DFT results

A Cu interstitial defect next to Sr on the Hf site in baddeleyite-type HfO₂ (charge 0, spin 1/2, about C1 symmetry, nucleus: O with 1 Cu at 1.93 Å and 3 Hf at 2.12 to 2.21 Å, 1.93 Å from the atom with the most spin) was studied in r2SCAN on HSE06 geometries, where its local spin population from Voronoi analysis equals 0.104 electrons. Within PBEsol on HSE06 geometries, Mg on the Si site next to Ga on the Si site in 4H-SiC (4H polytype, charge -1, spin 1, on the hexagonal site of Si and the quasi-cubic site of Si, about C1 symmetry, nucleus: Si with 4 C at 1.85 to 1.89 Å, 5.02 Å from the atom with the most spin) (remark: the ground state is unsure) is found to have a local spin population from Voronoi analysis of 0.007 electrons.